DFT results

DFT (r2SCAN) predicts that WC (P-6m2) (WC-type structure, in tension along [0001], other stresses relaxed) (remark: past the first instability in r2SCAN) has a minimum W–C distance at maximum stress among atoms that are neighbors in the unstrained crystal of 2.42 Å and a maximum W–C bond length at peak stress (bonds as defined in the unstrained crystal) of 2.42 Å.